Calculated properties

Al6AgCo (space group R-3) was studied in hybrid DFT (HSE06) (remark: without LO-TO splitting), where its highest-frequency Γ mode without LO–TO splitting equals 400 1/cm. Within DFT (PBEsol), PbLa2SrO6 (space group R-3) (remark: without LO-TO splitting) is found to have a highest-frequency Γ mode without LO–TO splitting of 545 1/cm. Ga3Au4La (space group P4/mmm) was studied in DFT (PBEsol) (remark: without LO-TO splitting), where its highest-frequency Γ mode without LO–TO splitting equals 229 1/cm. ordered K0.25Li0.75HSe (space group P2) was studied in DFT (PBEsol) (remark: without LO-TO splitting), where its highest-frequency Γ mode without LO–TO splitting equals 2274 1/cm.